Computed values

MoO6Te in P4mm, #99, in the unit cell of WMoO6 | GGA-PBEsol (remark: without LO-TO splitting) | highest zone-center phonon 964 cm-1